Simulation summary

Within harmonic transition-state theory on optB88-vdW//rev-vdW-DF2, the Al(C2H5)I2* fragmentation step giving AlI2* + C2H5* on a θ-CuAl2(001) slab terminated by Al (remark: the same calculation in rev-vdW-DF2 missed its lab check on barriers) is found to have a log10 of the forward rate constant in s⁻¹ (200 °C) of 3.8, a log10 of the forward rate constant in s⁻¹ (300 °C) of 5.2, a log10 of the forward rate constant in s⁻¹ (400 °C) of 6.2, a log10 of the backward rate constant in s⁻¹ (300 °C, per site at unit coverages) of 5.6 and a log10 of the reaction probability per collision from the gas (300 °C) of 0.0.